Crystal  Symmetry  Case  Functional  Remark  Harmonic mean of the directional hole effective masses [m_e]
TlMgSbBr6  P312  at p = 2 GPa  r²SCAN  -  1.630
BaNb2O6  Pbcn  -  PBEsol  -  3.376
Ba2Sr4N3H3  C2/m  -  r2SCAN+rVV10  doubtful  1.792
Na2H4ScO4Cl  P4/nmm  -  EV93  doubtful  4.891